Simulation summary

Crystal	Case	Functional	Remark	Result
free pair of neutral technetium and tungsten atoms	lowest electronic state found, positive if the W end is positive	scalar-relativistic r²SCAN	-	dipole moment (0.35 Å apart) 2.81 D; dipole moment (0.4 Å apart) -1.18 D; dipole moment (0.45 Å apart) -0.49 D; dipole moment (0.5 Å apart) 0.49 D; dipole moment (0.6 Å apart) -2.65 D; dipole moment (0.7 Å apart) -2.04 D
gaseous InCl3(NMe3)	-	PBE0-D3(BJ)	-	dipole moment 6.26 D; HOMO energy -8.65 eV; calculated HOMO-LUMO gap 7.08 eV; zero-point energy 333.5 kJ/mol; standard entropy at 298 K 457 J/(mol K); harmonic wavenumber of the strongest infrared band 365 cm-1
free pair of neutral sulfur and barium atoms	lowest electronic state found, positive if the Ba end is positive	scalar-relativistic r²SCAN	-	dipole moment (1.2 Å apart) 1.79 D; dipole moment (1.3 Å apart) 1.67 D; dipole moment (1.4 Å apart) 1.85 D; dipole moment (1.5 Å apart) 1.84 D; dipole moment (1.6 Å apart) 1.40 D; dipole moment (1.8 Å apart) 2.97 D
gaseous Mn(allyl)2	name: bis(allyl)manganese	ωB97M-V without VV10//ωB97X-D3(BJ)	a ground state's spin is unsure	dipole moment 1.00 D
free pair of neutral magnesium and yttrium atoms	lowest electronic state found, positive if the Y end is positive	scalar-relativistic r²SCAN	-	dipole moment (3 Å apart) 0.12 D
gaseous Fe(C5H4SiMe3)2 (C5H4SiMe3 has SMILES C[Si](C)(C)c1cc[cH-]c1)	from the crystal with space group P21/c, 2 formula units per primitive cell	rev-vdW-DF2	-	dipole moment 0.11 D; mean Fe-C bond length 2.038 Å
free pair of neutral boron and vanadium atoms	lowest electronic state found, positive if the V end is positive	scalar-relativistic r²SCAN	-	dipole moment (0.8 Å apart) 3.10 D; dipole moment (0.9 Å apart) 0.01 D; dipole moment (1 Å apart) 2.66 D; dipole moment (1.1 Å apart) 4.09 D; dipole moment (1.2 Å apart) 4.75 D; dipole moment (1.3 Å apart) 5.09 D
gaseous Ga(dmap)	dmap: 1-dimethylamino-2-propoxo	PBE0-D3(BJ)	-	dipole moment 4.00 D; HOMO energy -5.91 eV; calculated HOMO-LUMO gap 5.27 eV; zero-point energy 450.9 kJ/mol; standard entropy at 298 K 415 J/(mol K); harmonic wavenumber of the strongest infrared band 2997 cm-1